Computed values

[GGA-PBEsol] monoclinic ordered TiSe0.75S0.25 (C2), with the lattice vectors of Zr4Se3S: bulk modulus K = 57 GPa
[GGA-PBEsol] UPtP2 (P4/nmm): bulk modulus K = 166 GPa
[SevenNet-l3i5 (machine-learned potential)] hexagonal FeCo7 (P-6m2): bulk modulus K = 112 GPa
[r²SCAN] tetragonal MnNi2Mg3 (P4/mmm) (remark: not the ground state): bulk modulus K = 71 GPa
[r²SCAN] tetragonal Fe7Co (I4/mmm): bulk modulus K = 183 GPa
[GGA-PBEsol] tetragonal Co2WGe2 (I4/mmm): bulk modulus K = 215 GPa
[PET-OMAD-S (machine-learned potential)] monoclinic Cu3AgCd2Si2Se8 (C2): bulk modulus K = 63 GPa
[WC] BaLuTe2F (P4/mmm): bulk modulus K = 54 GPa
[PET-OMat-S (machine-learned potential)] trigonal GaAl2Sb3 (P3m1): bulk modulus K = 48 GPa
[r²SCAN] tetragonal TaCo3Al2 (P4/mmm): bulk modulus K = 214 GPa
[MACE-MPA-0 (machine-learned potential)] GaMnIr2 (P4/mmm): bulk modulus K = 241 GPa
[HSE] Ti2N2Te (P-3m1): bulk modulus K = 138 GPa
[GFN1-xTB (tight binding)] cubic Al2Ga2PAs3 (F-43m): bulk modulus K = 63 GPa
[GGA-PBEsol] Lu6In2N (Fm-3m), on the lattice of Sc6In2N: bulk modulus K = 120 GPa
[PET-OMat-S (machine-learned potential)] trigonal MgCdHg2Se4 (P3m1), P3m1 ordered phase, 30% dissimilar pairs: bulk modulus K = 43 GPa
[PET-MAD-S 1.6 (machine-learned potential)] monoclinic BiAs3Te6 (P2_1/m): bulk modulus K = 13 GPa